Computed values

β-Si3N4(0001) with 6.0 NH2 and 6.0 NH per nm², band of the rock of NH2 bonded to Si (the higher in wavenumber of 2 such; 4 modes per cell) at the reacting site after the step N-H* + MoCl5 → N-MoCl4* + HCl, 1.5 nm² cell by PBEsol (remark: not checked against measurements; the product may have lower forms) → absolute IR intensity A per cell (E-field perpendicular to the surface) 24 km/mol
low-cristobalite SiO$_2$(101) (single-silanol coverage: 4.9 nm⁻²), band of the O-H stretch of weakly hydrogen-bonded OH bonded to Si (the lower in wavenumber of 2 such; one mode per cell) at the reacting site after the step O-H* + MoOCl4 → O-MoOCl3* + HCl, 1.6 nm² cell by PBEsol (remark: not checked against measurements; the product may have lower forms) → absolute IR intensity A per cell (E-field perpendicular to the surface) 190 km/mol
otherwise H-passivated Si(001)-(2×1) surface, band of the wag of SiH2 bonded to Cl and Sn (one mode per cell) at the reacting site after the step SiH2Cl2(g) → SiH2Cl* + Cl* (at the two atoms of one dimer (bare Si and bare Sn)), 2.4 nm² cell by rev-vdW-DF2 (remark: not checked against measurements; the product may have lower forms) → absolute IR intensity A per cell (E-field perpendicular to the surface) 130 km/mol
clean AlN(10-10), band of the free N-H stretch of weakly hydrogen-bonded NH2 bonded to Al and N (one mode per cell) at the reacting site after the step N2H4(g) → N2H3* + H* (at two bonded surface atoms (bare Al and bare N)), 1.2 nm² cell by PBEsol (remark: not checked against measurements; the product may have lower forms) → absolute IR intensity A per cell (E-field perpendicular to the surface) 9.0 km/mol
clean α-Al$_2$O$_3$(0001) surface, band of the Hf-Cl stretch of Cl bonded to Hf (one mode per cell) at the reacting site after the step HfCl4 → HfCl3* + Cl*, 1.4 nm² cell by rev-vdW-DF2 (remark: not checked against measurements; the product may have lower forms; less sure, as it couples to atoms that were held) → absolute IR intensity A per cell (E-field perpendicular to the surface) 9.5 km/mol